Simulation summary

r²SCAN+rVV10 predicts that the ligand transfer F* + SiCl2(CH3)2 → Cl* + SiFCl(CH3)2, which hands Cl to a top Al atom (originally bonded to 3 O and 3 F) on fluorinated α-Al2O3 (0001) surface with an F coverage of 15.3 nm⁻² (1.37 nm^2 surface supercell) (remark: this method missed its lab check on barriers; a surface atom is also pulled from its site) has an activation energy from the adsorbed state of 2.92 eV, an energy of the transition state relative to the isolated reactants of 2.60 eV and a reverse activation barrier relative to the adsorbed products of 1.11 eV. r²SCAN+rVV10 gives a surface Mo atom (bonded to 10 Mo, and to Si of the adsorbate; level with the adsorbate-free surface's top heavy atom; one of 4 alike) beside reacted SiCl2 (split into Si (on Mo) and 2 × Cl (on Mo)) on bare Mo(110) (coverage 0.89 per nm²) (remark: other products may be lower) a length of the shortest molybdenum–molybdenum bond of 2.64 Å, an upper end of the Mo–Mo bond-length range of 3.30 Å and a molybdenum–silicon bond distance to the adsorbate of 2.43 Å. HSE06 (partly with r²SCAN force constants) + T-matrix and Boltzmann transport predicts that Nb on C's site in C (space group Fd-3m) (charge -1, 2 unpaired electrons, no free-carrier scattering, 1e20 defects/cm³) (remark: the same calculation in r2SCAN missed its lab check on dopants that give free carriers; leaves out scattering by the defect's spin or reorientation; from a small supercell, whose images affect the defect strongly) has a phonon thermal conductivity at 200 K of 694 W/(m·K), a phonon thermal conductivity at 400 K of 469 W/(m·K) and a phonon thermal conductivity at 600 K of 423 W/(m·K). DFT-r2SCAN gives fluorine impurity at the (10-12)[1-210] symmetric tilt boundary in hexagonal close-packed ruthenium (Γ = 1/0.69 atoms/nm²) (remark: not checked against measurements) a surface segregation energy from a substitutional site in bulk Ru, solute at its most stable site on either fracture surface (negative if bound) of -5.54 eV. DFT-r2SCAN predicts that the generalized stacking fault at half of the 1/6[11-2] displacement on (111) in a random fcc Au0.75Pd0.25 alloy (neglecting segregation) (remark: not checked against measurements) has a generalized stacking fault energy per unit area of 125 mJ/m². LC-ωPBE-D3(BJ)/SMD//B3LYP-D4 gives the breaking of the Ge-Si bond in a cluster model of SiGe, Ge(SiH3)(OH)2-SiH3, on reaction with HF in the aqueous phase (3 additional explicit water molecules, 1 M etchant, associative mechanism) (remark: this method missed its lab check; ωB97M-V's barriers for Ge and SiGe are far above those from measured etch rates) a ΔG‡ at 25 °C (maximum rise in G from the reactants or any prior minimum) of 162.8 kJ/mol and a log10 k (Eyring, per bond, k in s⁻¹, 25 °C, 1 M etchant) of -15.7. optB88-vdW//rev-vdW-DF2 gives cyclo[CCCHCHCH](ads) on NiSi(111), Ni/Si-terminated (remark: the same calculation in rev-vdW-DF2 missed its lab check) a formation energy relative to CH4(g) and H2(g) of 5.30 eV. PBEsol ΔSCF on r²SCAN+rVV10 geometries predicts that an N atom (bonded to 2 H and C) of gaseous butylamine (BuNH2) (isolated molecule) has a N 1s binding energy (referenced to the vacuum level, calibrated to one measured line) of 404.80 eV and a XPS chemical shift of N 1s vs. N bonded to 3 H in NH3(g) of -0.72 eV. ωB97M-V//PBE0-D3(BJ) gives the gas-phase reaction HfCp(NEt2)3 → HfCp(NEt2)2 + NEt2 (remark: not checked against measurements) a BDE at 298 K of 372.7 kJ/mol, a ΔG_rxn at 298 K and 1 bar of 306 kJ/mol, a ΔG_rxn at 500 K and 1 bar of 261 kJ/mol and a ΔG_rxn at 700 K and 1 bar of 217 kJ/mol. rev-vdW-DF2//r²SCAN+rVV10 gives initially clean, siloxane-terminated α-quartz SiO2(0001) with 4.9 O/nm² replaced by F (2 F per O) (1.44 nm^2 surface supercell) (remark: a rebuilt layer, which a real surface needn't reach) a vacuum potential energy step change from the unmodified surface, relative to the deep-slab potential of 0.54 eV. r²SCAN+rVV10 gives MoO2Cl2 adsorbate on a bare m-HfO2(-111) slab (undissociated, 0.76 molecules/nm²) an energy cost of deforming the surface to its adsorbed geometry of 2.79 eV, an E_def(adsorbate) of 3.01 eV, an interaction energy between the distorted adsorbate and distorted surface of -8.87 eV, an E_ads,nl (nonlocal dispersion part of the adsorption energy) of -0.60 eV, a change in vibrational zero-point energy (ZPE) due to adsorption of 0.05 eV and a top harmonic vibrational wavenumber of the adsorbate of 1026 cm^-1. r²SCAN+rVV10 with HSE06 band edges gives interstitial Ta in In3AlAs4 (space group P-43m) (an ordered alloy) (remark: a lower state may be missing; a charge may not be stable) an E_ZPL (hole capture, initial charge +2) of 0.58 eV, a dFC (hole capture, initial charge state +2) of 0.32 eV, a mean phonon energy of the q → q + 1 hole-capture transition with q = +2 of 17 meV and a classical barrier height Eb for nonradiative h⁺ capture at q = +2 of 0.05 eV.